r2SCAN meta-GGA run on amorphous InGaZnO4 of low density (5.24 g/cm³), O atom (bonded to 2 In and 1 Zn; 3.89 Å from the defect) at interstitial H (charge +1; as a hydroxyl; nearest metals Zn at 2.7 Å, Zn at 2.7 Å, Zn at 2.7 Å, Zn at 3.5 Å and In at 3.8 Å) (remark: such values missed their lab check; a learned potential made the glass) finished: NQCC C_Q for ¹⁷O = 5.00 MHz, electric-field-gradient (EFG) asymmetry η = 0.72